With HSE06, we obtain for the (211) surface of ordered Mg₀.₇₅Zn₀.₂₅O in P-43m (top layer half a layer of Mg₂O₂, then MgZnO₂, from the bulk band edges) an electron affinity of 2.49 eV.
Calculations on Al vacancy in BaAl4O7 in Pmn21 (site 4b at 0.25 0.18 0.47) with r²SCAN with HSE06 band edges (remark: further charges may be stable) yield a unpaired electrons (charge +2) of 1, a unpaired electrons (charge +1) of 2, a unpaired electrons (charge 0) of 1, a unpaired electrons (charge -1) of 0.00 and a unpaired electrons (charge -3) of 0.00.